At the HSE06 ΔSCF on r²SCAN+rVV10 geometries level, a C atom (bonded to H and 2 C; one of 4 alike) of intact adsorbed InCp on a-InGaZnO4 (6.9 OH/nm²) (θ = 0.86 nm⁻²) (remark: its lab check passed, but had no case like this; one small patch, and a learned potential made the glass; the surface is metastable, as it has a lower form; partly dissociated, with a bond stretched by over 18%) shows a binding energy Eb of the carbon 1s level with respect to the vacuum level of the surface without adsorbates (calibrated to one measured line) of 288.61 eV.
At the r²SCAN+rVV10 level, the etch step (*O)SiF3 + NH3(g) → *OH + SiF3(NH2)(g) (NH3 breaking the last Si-O back bond; once the site has reacted with 2 HF) on a-SiO2 (4.1 OH/nm²) (initial coordination shell of the reacting Si: 3 F at 1.56, 1.57 and 1.57 Å plus 1 O at 1.60 Å, scissile bond 1.60 Å, supercell area 1.45 nm²) (remark: one patch of a glass that a learned potential made; one site of one small amorphous model; the surface is metastable, as it has a lower form; charges from the smooth valence density) shows a partial charge (Bader) on the reacting silicon at the transition state of 3.25 e, a partial charge (Bader) on the reacting oxygen at the transition state of -1.53 e, a partial charge (Bader) on the reacting nitrogen at the transition state of -1.68 e and a partial charge (Bader) on the reacting hydrogen at the transition state of 0.57 e.